Computed values

A P-on-Si substitution in hafnon (hafnium orthosilicate) (charge state +1, D$_{2d}$ symmetry) was studied in PBEsol at r2SCAN's lattice, where its mean distance from P to 4 O neighbours (for the defect's P) equals 1.550 Å. the elementary step *Al(acac)I → *Al(acac) + *I on the Al/Rh termination of RhAl(110) (acac: acetylacetonate) was studied in harmonic transition-state theory on RPBE//rev-vdW-DF2 (remark: an earlier saddle may be higher), where its log10 of the backward rate constant in s⁻¹ (300 °C, per site at unit coverages) equals 8.7. A Si atom (bonded to 4 N at 1.66 to 1.78 Å; 3.4 Å into the amorphous Si3N4 from the interface) in a stack of Si3N4 on Si(001) was studied in HSE06 hybrid DFT (remark: one small model of the interface), where its intrinsic-atomic-orbital (IAO) charge of Si (ground state) equals 1.48 e. SiF$_4$ on a Ge(100)-(2×1) slab whose dimer atoms each carry one Cl (adsorbed without dissociation, 0.78/nm²) was studied in r2SCAN+rVV10 (remark: not checked against measurements), where its adsorption energy (negative if bound) equals -0.23 eV. the gas-phase dissociative ionization e⁻ + AsH2(NEt2) → AsH2⁺ + NEt2 + 2 e⁻ was studied in r2SCAN-D4//ωB97X-D3(BJ) (remark: not checked against measurements), where its thermochemical threshold energy at 0 K equals 11.62 eV. Within r2SCAN+rVV10, the reconstructed fluorinated monoclinic ZrO$_2$(-111) surface bearing F, after replacement of 3.0 O atoms per nm² with 2 F each (cell area 1.33 nm²) (remark: a rebuilt layer, which a real surface needn't reach) is found to have a mean Bader charge before the modification (surface Zr bonded to 1 F of the added atoms) of 2.75 e, a mean Bader charge after the modification (surface Zr bonded to 1 F of the added atoms) of 2.76 e, a mean length of the intact back bonds to F, O before the modification (surface Zr bonded to 1 F of the added atoms) of 2.149 Å and a mean length of the intact back bonds to F, O after the modification (surface Zr bonded to 1 F of the added atoms) of 2.157 Å. tetragonal ZrO$_2$ (P42/nmc) with cation sites 6.25% occupied by Si and O sites 1.56% vacant, uncompensated (zero external stress, random alloy modelled by one Zr$_{30}$Si$_2$O$_{63}$ SQS) was studied in DFT (PBEsol) (remark: not checked against measurements), where its mean optical permittivity equals 5.71. Within LDA on r2SCAN geometries, 1/2[1-10](111) slip in boron nitride in F-43m (shuffle set, normal strain of −3% (negative = compressive), energies as enthalpies at that constant normal stress) (remark: not checked against measurements) is found to have a unstable stacking fault energy (also relaxed sideways) of 7395 mJ/m².